Simulation summary

r2SCAN+rVV10 predicts that KAgS (Cmcm) has a bulk modulus B of 21 GPa.

r2SCAN meta-GGA gives N₂Sr₂Y (No. 166) a bulk modulus B of 48 GPa.

r2SCAN meta-GGA gives Br₂₀FGeNb₉O₉ (No. 8) a bulk modulus B of 20 GPa.

r2SCAN meta-GGA gives BiF₆Ru (No. 148) a bulk modulus B of 22 GPa.

r2SCAN meta-GGA predicts that B₄BaHf₂O₁₂Pb (No. 2) has a bulk modulus B of 107 GPa.

r2SCAN meta-GGA gives Be₆CoNi (No. 123) a bulk modulus B of 154 GPa.

r2SCAN meta-GGA gives IrRu₂Si₂Zn (No. 164) a bulk modulus B of 268 GPa.

r2SCAN meta-GGA gives B₄Si₂Ti₄Zn (No. 65) a bulk modulus B of 174 GPa.

r2SCAN+U predicts that BeCr₂O₄ (No. 227) has a bulk modulus B of 212 GPa.

r2SCAN+rVV10 predicts that Tl3LaIn6Sn6Te18 (R32) has a bulk modulus B of 19 GPa.

r2SCAN meta-GGA gives Gd₆O₁₂W (No. 148) a bulk modulus B of 150 GPa.

r2SCAN+rVV10 gives ZrNiAl2 (Cmcm) a bulk modulus B of 141 GPa.

r2SCAN+rVV10 gives HgI₂In₂S₃ (No. 5) a bulk modulus B of 24 GPa.

r2SCAN+U gives BaBiFeO₆Ti (No. 26) a bulk modulus B of 101 GPa.

r2SCAN+rVV10 gives Te₃Zr (No. 11) a bulk modulus B of 34 GPa.

r2SCAN meta-GGA predicts that Sm5Ir2O12 (I41/a) has a bulk modulus B of 165 GPa.